First-principles data

[GGA-PBEsol] Ca2AgBiSe4 (No. 10), neutral bismuth-site vacancy, 32-atom host supercell, chemical potentials taken from the elemental phases: E_f = 2.8 eV
[LDA] VGeO4 (No. 109): magnetic moment = 0.2 μB/atom
[HSE] Au2In3 (P63/mmc), (0001) surface, 19.9 Å film (remark: doubtful): DOS within ~0.2 eV of EF = 0.362 states/eV per atom
[GGA-PBEsol] TiPt4, thin (001)-oriented layer, ~14 Å thick, indexed on the ordered crystal's axes, outermost Pt replaced by Au: E_vac − EF = 5.3 eV
[r2SCAN+D3(BJ)] La2SeF2Cl2 (R-3m), neutral La vacancy, 28-atom cell (remark: doubtful: the cell, or its vacuum, may be too small for this result): mean outward displacement of first-shell atoms from the defect site = 0.494 Å, largest atomic shift in the host crystal = 0.992 Å
[SCAN] Pb3GeO8 (No. 3) (remark: doubtful: it includes the strain energy of another functional's geometry): formation energy per atom = -1.2 eV/atom
[MACE-MPA-0 (machine-learned potential)] La2Y2LuP5 (C2/m): volume = 24 Å³ per atom
[r²SCAN] Y8BTe4S3 (No. 166), neutral yttrium-site vacancy (6-fold site), 32 atoms per supercell: mean outward displacement of first-shell atoms from the defect site = 0.027 Å, largest atomic shift in the host crystal = 0.231 Å
[GGA-PBEsol] MgMn2F6 (No. 148), (0001)-oriented surface, 10.1 Å thick film: magnetic moment = 1.1 μB/atom
[HSE] LaYGa2 (No. 123), neutral lanthanum-site vacancy, 32-atom host supercell, chemical potentials taken from the elemental phases (remark: doubtful: it includes the strain energy of another functional's geometry): E_f = 2.0 eV
[r2SCAN-L] wolframite-type GaTaO4, zinc dopant on a tantalum site, substituted fraction x = 1/4: M_tot per cell = 3 μ_B, maximum local spin moment = 0.622 μ_B
[HSE] Na4H4ClF7 (No. 8): formation energy per atom = -2.2 eV/atom
[HSE] ScZrS (No. 129), (100)-oriented surface, 3.6 Å thick film: calculated bandgap energy = 0.0 eV
[r²SCAN] Ba2Au4AlGe3 (No. 115), neutral interstitial barium, 30 atoms per supercell: DOS within ~0.4 eV of EF = 0.409 states/eV per atom
[PET-OMat-S (machine-learned potential)] In2GaB7N10 (No. 1): K0 = 254 GPa
[r²SCAN] Nb2CrMn (Fm-3m), (110) surface, 10.8 Å film: magnetic moment = 0.5 μB/atom
[HSE] Mg5CdHg2Se8 (No. 8): volume = 27 Å³ per atom
[SOGGA] Mg2FeTaO6 (No. 146), ruthenium dopant on an iron site, substituted fraction x = 1/4 (remark: not the ground state): M_tot per cell = 16 μ_B, maximum local spin moment = 3.935 μ_B
[r2SCAN+SOC] TaPt12In3 (No. 123): DOS within ~0.4 eV of EF = 0.471 states/eV per atom
[GGA-PBEsol] La2PdO2 (No. 139), (100)-oriented surface, 7.9 Å thick film: valence band maximum below the vacuum level = 2.8 eV
[LDA] AgAsO3 (No. 148), (11-20)-oriented surface, 9.8 Å thick film: electron affinity χ = 5.8 eV
[GGA-PBEsol] Rb3Te2Se (No. 143): formation energy per atom = -0.8 eV/atom
[PBEsol+D3(BJ)] BaBePH (No. 156), (11-20)-oriented surface, 17.9 Å thick film (remark: doubtful: it includes the strain energy of another functional's geometry): E_surf = 1.1 J/m^2
[GGA-PBEsol] Cr3Pd7 (No. 12) (remark: not the ground state): formation energy per atom = 0.0 eV/atom